Crystal  Case  Functional  Remark  Result
amorphous Si4O5N2  one He atom, at one cell's bottleneck, in a ring of 6 Si, 1 N and 5 O atoms, centred 2.13 Å from the nearest atom of the undisturbed glass, closest contact He to O 2.27 Å, at the transition state  r²SCAN+rVV10  a learned potential made the glass  ω$_{harm}$ of the guest (highest mode, fixed host) 530 1/cm; 2nd highest harmonic vibrational wavenumber of the guest in the rigid glass 340 1/cm
borophosphosilicate glass (BPSG) with 3 B and 2 P atoms per 14 Si atoms (Si$_{28}$B$_6$P$_4$O$_{75}$ cell)  one H2 molecule, at one cell's lowest site, centred 2.86 Å from the nearest atom of the undisturbed glass, closest contact H to B 2.84 Å, at rest  r²SCAN+rVV10  the glass is a bond-switching model  ω$_{harm}$ of the guest (highest mode, fixed host) 4350 1/cm; 2nd highest harmonic vibrational wavenumber of the guest in the rigid glass 330 1/cm; harmonic wavenumber ν̃ of the 3rd highest guest mode in a rigid glass matrix 240 1/cm; 4th highest harmonic eigenfrequency of the guest with the glass immobilised 150 1/cm
organosilicate glass (SiCOH) with one methyl group to three Si (modelled as Si30C10O55H30)  one H2 molecule, at one cell's lowest site, centred 2.97 Å from the nearest atom of the undisturbed glass, closest contact H to O 2.78 Å, at rest  r²SCAN+rVV10  the glass is a bond-switching model  ω$_{harm}$ of the guest (highest mode, fixed host) 4360 1/cm; 2nd highest harmonic vibrational wavenumber of the guest in the rigid glass 230 1/cm; harmonic wavenumber ν̃ of the 3rd highest guest mode in a rigid glass matrix 190 1/cm; 4th highest harmonic eigenfrequency of the guest with the glass immobilised 170 1/cm; 5th highest harmonic eigenfrequency of the guest with the glass immobilised 130 1/cm
amorphous hydrogenated silicon nitride (SiN:H) with 20 atomic percent hydrogen (simulation cell Si$_{44}$N$_{62}$H$_{26}$)  one N2 molecule, at one cell's bottleneck, in a ring of 8 Si and 8 N atoms, centred 1.37 Å from the nearest atom of the undisturbed glass, closest contact N to H 2.02 Å, at the transition state  r²SCAN+rVV10  the glass is a bond-switching model; for the intact gas, which may also react with the glass  ω$_{harm}$ of the guest (highest mode, fixed host) 2380 1/cm; 2nd highest harmonic vibrational wavenumber of the guest in the rigid glass 390 1/cm; harmonic wavenumber ν̃ of the 3rd highest guest mode in a rigid glass matrix 360 1/cm; 4th highest harmonic eigenfrequency of the guest with the glass immobilised 290 1/cm; 5th highest harmonic eigenfrequency of the guest with the glass immobilised 240 1/cm